Computed values

| Formula | Space group | Case | Functional | Elastic strain energy [meV/atom] | Shear stress τ [GPa] |
|---|---|---|---|---|---|
| LiRhS₂ | P-3m1 | +4.5% [0001]/[1-100] shear strain | DFT (PBEsol) | 3.083 | 1.415 |